DFT results

Fe3Al2Ge (space group P-3m1, No. 164); WC; density of electronic states g(E) within roughly 0.2 eV on either side of the Fermi level 0.932 states/eV per atom; degree of spin polarisation around EF -44.50 %; maximum local spin moment 0.405 μB
Mg3Cu2Pb (space group P4/mmm, No. 123); PBEsol; density of electronic states g(E) within roughly 0.2 eV on either side of the Fermi level 0.316 states/eV per atom
Sr2GaSi3 (space group Pmm2, No. 25); HSE06; density of electronic states g(E) within roughly 0.2 eV on either side of the Fermi level 0.352 states/eV per atom
YPt4CuGa2 (space group P4/mmm, No. 123), on the lattice of YRh4CuGa2; r2SCAN; density of electronic states g(E) within roughly 0.2 eV on either side of the Fermi level 0.502 states/eV per atom
Ag3PdNi (space group P2/m, No. 10), at 4 GPa; PBEsol; density of electronic states g(E) within roughly 0.2 eV on either side of the Fermi level 0.560 states/eV per atom
Ga2NSb (space group Cm, No. 8); HSE06; density of electronic states g(E) within roughly 0.2 eV on either side of the Fermi level 0.146 states/eV per atom
Ag5Cu (space group Pmmm, No. 47); r2SCAN; density of electronic states g(E) within roughly 0.2 eV on either side of the Fermi level 0.258 states/eV per atom
CaMgAu2Al (space group I-4m2); PBEsol+D3; density of electronic states g(E) within roughly 0.2 eV on either side of the Fermi level 0.480 states/eV per atom
Hf3SSe4Te (space group P3m1), -1% uniaxial strain along [11-20]; HSE06+D3(BJ); density of electronic states g(E) within roughly 0.2 eV on either side of the Fermi level 0.122 states/eV per atom; strain energy per atom 0.918 meV atom⁻¹; uniaxial normal stress (compression negative) -1.247 GPa
NaLiAgBi (space group F-43m, No. 216); PBEsol; density of electronic states g(E) within roughly 0.2 eV on either side of the Fermi level 0.051 states/eV per atom; Hill-averaged shear modulus GH 20.66 GPa; VRH Young's modulus 53.10 GPa; stiffness matrix element C11 53.64 GPa; stiffness matrix element C12 34.91 GPa; stiffness matrix element C44 34.83 GPa
HfTe2 (space group P63mc, No. 186); LDA; density of electronic states g(E) within roughly 0.2 eV on either side of the Fermi level 0.330 states/eV per atom
Ti2Nb (space group Cmcm, No. 63); OFR2; density of electronic states g(E) within roughly 0.2 eV on either side of the Fermi level 1.327 states/eV per atom